{"formula": "gaseous Ta(NtBu)(NEt2)3", "case": "name: (tert-butylimido)tris(diethylamido)tantalum (TBTDET)", "xc": "PBE0-D3(BJ)//ωB97X-D3(BJ)", "remark": "not checked against measurements; the ion is at best metastable", "adiabatic electron affinity (AEA) [eV]": -0.39, "vertical detachment energy (VDE) of the anion [eV]": 0.64}
{"formula": "Ta in place of Hf at the 180° domain wall on (010) in polar orthorhombic (Pca21) Hf0.5Zr0.5O2", "case": "with the tetragonal pattern reversed and the polar layers in register, which is locally Pbca, cations ordered in planes that alternate along c, charge +1, defect at (0, 0, 0) of the non-polar parent's cell, one defect per 53 Å² of wall, wall moving with oxygen crossing the cation plane", "xc": "r2SCAN on r2SCAN+rVV10 geometries", "remark": "not checked against measurements; uncorrected for its images' field, which can attract the wall", "barrier to the wall stepping through the defect in the more favorable direction [eV]": 0.859, "barrier to the wall stepping through the defect in the less favourable direction [eV]": 0.862, "maximum cumulative energy rise as the domain wall passes the defect, easier direction [eV]": 0.902, "overall energy barrier for the domain wall to pass the defect, harder direction [eV]": 0.903}
{"formula": "alpha-quartz silicon dioxide", "case": "pair made of C replacing Si and a native O interstitial, global-minimum configuration found for each charge state", "xc": "HSE06", "remark": "not checked against measurements", "E(+1/0) - E_VBM [eV]": 1.75, "pressure coefficient of ε(+1/0) − E_V [meV/GPa]": -1, "d[E_C − ε(+1/0)]/dP [meV/GPa]": 106}
{"formula": "the gas-phase dissociative electron attachment e⁻ + Rh(SiH3)(CO)3 → Rh(CO)3 + SiH3⁻", "xc": "B2GP-PLYP-D3(BJ)//ωB97X-D3(BJ)", "remark": "not checked against measurements", "thermochemical reaction threshold ΔE(0 K) [eV]": 1.71}